DFT (r2SCAN) gives substitutional Bi on the Te site (Bi_Te) (site 1 of 2) in Mg₃STe₂ [P3m1, No. 156] (1 in 8) (remark: doubtful: the moment doesn't fit the electron count, so bands are partly filled on this k-mesh) a total spin moment ms of the cell of 0.778 Bohr magnetons and a largest on-site spin moment of 0.262 Bohr magnetons.

DFT (PBE) predicts that substitutional Au on the Zn site (Au_Zn) (next to 3 S and 1 Se) in CdZn₂S₂Se [P3m1, No. 156] (1 in 8) (remark: doubtful) has a total spin moment ms of the cell of 0.442 Bohr magnetons and a largest on-site spin moment of 0.117 Bohr magnetons.

revPBE predicts that P substituting for O (site 1 of 2) in MnCr2O4 [I41md] (1 in 16) has a total spin moment ms of the cell of 1 Bohr magnetons and a largest on-site spin moment of 3.742 Bohr magnetons.

rev-vdW-DF2 gives Ni substituting for Mn in H2MnO2 [C2/m] (1 in 6) a total spin moment ms of the cell of 3.001 Bohr magnetons and a largest on-site spin moment of 4.464 Bohr magnetons.